Task: estimate the vdW-DF2 result for VNb2Si2C5 in P3m1.
Answer: ΔEf -0.02 eV atom⁻¹

Task: estimate the HSE06 result for FeRh4ZnPb2 in P4/mmm (remark: doubtful: it includes the strain energy of another functional's geometry).
Answer: ΔEf -0.33 eV atom⁻¹

Task: estimate the r2SCAN result for Sc5PdSi4 in P4/mmm (remark: doubtful: the cell's symmetry or starting geometry may have kept it from a lower structure).
Answer: ΔEf -0.56 eV atom⁻¹

Task: estimate the AM05 result for Mg2AgGaTe3Se in Cc (remark: doubtful: it includes the strain energy of another functional's geometry).
Answer: ΔEf -0.54 eV atom⁻¹

Q: What does HSE06 give for TiAg2Al in P4/mmm?
A: The ΔEf is -0.04 eV atom⁻¹.

Q: What does PET-OMat-S (machine-learned potential) give for TaVTi2Se8 in P-1 (remark: doubtful: it includes the strain energy of another functional's geometry)?
A: The ΔEf is -0.92 eV atom⁻¹.

Q: What does PBEsol give for YZr2Rh4Zn in R-3m?
A: The ΔEf is -0.72 eV atom⁻¹.

Task: estimate the PBEsol result for Hf2Zr2CrN5 in Immm (spin-polarized, FM).
Answer: ΔEf -1.65 eV atom⁻¹

Task: estimate the PBEsol result for Zr3TaSi4C8 in P1.
Answer: ΔEf -0.05 eV atom⁻¹

Q: What does TPSS give for TaNbCN in R-3m (remark: doubtful: it includes the strain energy of another functional's geometry)?
A: The ΔEf is -0.89 eV atom⁻¹.

Task: estimate the SCAN+rVV10 result for TeAsBr in P3m1.
Answer: ΔEf -0.35 eV atom⁻¹

Task: estimate the PBEsol result for TaCr5 in Cmmm.
Answer: ΔEf 0.06 eV atom⁻¹

Task: estimate the LDA result for Cd2InTaO6 in R3 (remark: doubtful: it includes the strain energy of another functional's geometry).
Answer: ΔEf -2.14 eV atom⁻¹

Task: estimate the PBEsol result for EuIr2Sb2 in I4/mmm.
Answer: ΔEf -0.42 eV atom⁻¹

Task: estimate the vdW-DF2 result for CrMoFe2As4 in Pm (remark: doubtful: it includes the strain energy of another functional's geometry).
Answer: ΔEf 0.07 eV atom⁻¹

Task: estimate the WC result for TaPt6Sb in P4/mmm (remark: doubtful: it includes the strain energy of another functional's geometry).
Answer: ΔEf -0.39 eV atom⁻¹

Task: estimate the SevenNet-0 (machine-learned potential) result for TiNi2Pt in P4/mmm.
Answer: ΔEf -0.59 eV atom⁻¹

Q: What does r2SCAN give for HgIn4Sb4Te in R3m?
A: The ΔEf is -0.24 eV atom⁻¹.

Q: What does PBEsol give for HgMn6Se7 in I-4m2?
A: The ΔEf is -0.18 eV atom⁻¹.

Task: estimate the BLYP+D3 result for K3Rb3H4F2 in C2.
Answer: ΔEf -1.30 eV atom⁻¹

Task: estimate the r2SCAN result for Mg2AlBiO6 in R3.
Answer: ΔEf -2.37 eV atom⁻¹

Task: estimate the vdW-DF2 result for Pt3Ni2 in P-1 (spins ferromagnetic) (remark: doubtful: it includes the strain energy of another functional's geometry).
Answer: ΔEf 0.07 eV atom⁻¹

Task: estimate the MACE-MPA-0 (machine-learned potential) result for DyZnSi in P-6m2.
Answer: ΔEf -0.64 eV atom⁻¹

Q: What does PBEsol give for MoAl3 in P6_3/mmc?
A: The ΔEf is -0.14 eV atom⁻¹.